Simulation summary

[OFR2] Zr4CN3 [R-3m]: volume per atom = 12.2 Å3/atom
[RPBE] Dy5BS4 [I4/m], (001) facet: RPBE adsorption energy of H = -0.58 eV
[DFT-r2SCAN] Mn-Al compound MnAl5 [R-3c]: formation energy per atom = -0.10 eV/atom
[DFT-r2SCAN] Y3Ni6Zn5 [Immm]: shear modulus G = 40 GPa, elastic modulus = 107 GPa
[DFT-r2SCAN] Hf-Zn-Al compound Hf2ZnAl3 [R-3m], (01-15) facet: surface energy σ = 2.03 J m⁻²
[DFT-r2SCAN] Mn-Ni compound Mn3Ni5 [Cmmm]: volumetric mass density = 8.28 g/cm^3, decomposition energy (negative if stable) = 29 meV per atom, cohesive energy = 4.34 eV/atom, D(E_F) = 0.62 per eV per atom
[DFT-PBEsol] CaAcIn [P63/mmc]: net magnetic moment μ = 0.00 μB per atom
[DFT-r2SCAN] Ni3PdGe4 (nickel palladium germanide) [P21/m]: net magnetic moment μ = 0.00 μB per atom